Simulation summary

Compound & Symmetry & Case & Functional & Result \\
\hline
intermetallic Li2Ga & Cmcm & (010)-oriented surface, 18.7 Å thick film & PBEsol & mean nearest-neighbour (NN) spacing 2.657 Å; slab thickness between the outermost nuclei 18.07 Å; smallest interatomic separation 2.586 Å \\
beta-Sn3N4 & P63/m & (0001) surface, 8.6 Å film & PBEsol & mean nearest-neighbour (NN) spacing 2.012 Å; slab thickness between the outermost nuclei 7.636 Å; smallest interatomic separation 1.956 Å \\
B1 MgS & - & (001)-oriented surface, 10.4 Å thick film & PBEsol & mean nearest-neighbour (NN) spacing 2.547 Å; slab thickness between the outermost nuclei 7.934 Å; smallest interatomic separation 2.499 Å \\
PtNiGe2 (platinum nickel germanide) & P21/m & (010)-oriented surface, 7.3 Å thick film & PBE & mean nearest-neighbour (NN) spacing 2.397 Å; slab thickness between the outermost nuclei 5.617 Å; smallest interatomic separation 2.336 Å \\
Al2SeS & R3m & two-dimensional structure, thickness of 4 layers & PBE+D3(BJ) & mean nearest-neighbour (NN) spacing 2.385 Å; thickness t measured between outermost atomic centres 28.79 Å; mean interlayer spacing ⟨d⟩ 7.989 Å \\
HfTa2C3 (hafnium tantalum carbide) & P-3m1 & (10-10)-oriented surface, 5.5 Å thick film & PBE & mean nearest-neighbour (NN) spacing 2.048 Å; slab thickness between the outermost nuclei 4.356 Å; smallest interatomic separation 1.990 Å \\
YGaO3 & C2/m & (001) surface, 6.0 Å film & PBEsol & mean nearest-neighbour (NN) spacing 1.897 Å; slab thickness between the outermost nuclei 4.788 Å; smallest interatomic separation 1.781 Å \\
PdNiSi2 (palladium nickel silicide) & P21 & (100)-oriented surface, 4.5 Å thick film & PBEsol & mean nearest-neighbour (NN) spacing 2.373 Å; slab thickness between the outermost nuclei 2.631 Å; smallest interatomic separation 2.324 Å \\
intermetallic Ni2AlBi & Pmn21 & (100)-oriented surface, 3.9 Å thick film & LDA & mean nearest-neighbour (NN) spacing 2.351 Å; slab thickness between the outermost nuclei 3.485 Å; smallest interatomic separation 2.286 Å \\
Pt2GeSi & - & (100) slab, thickness ≈ 8 Å, indexed as {110} in the underlying tetragonal cell, Sn substituted for the outermost Ge & PBE & mean nearest-neighbour (NN) spacing 2.491 Å; thickness t measured between outermost atomic centres 6.555 Å; distance from a substituted site to the nearest host atom in the film 2.612 Å \\
LaCuOSe & P4/nmm & (100)-oriented surface, 8.1 Å thick film & PBE & mean nearest-neighbour (NN) spacing 2.348 Å; slab thickness between the outermost nuclei 6.276 Å; smallest interatomic separation 2.262 Å \\
MgInAlO4 (magnesium indium aluminum oxide) & R3m & (11-20)-oriented surface, 4.9 Å thick film & PBEsol & mean nearest-neighbour (NN) spacing 1.901 Å; slab thickness between the outermost nuclei 3.493 Å; smallest interatomic separation 1.781 Å \\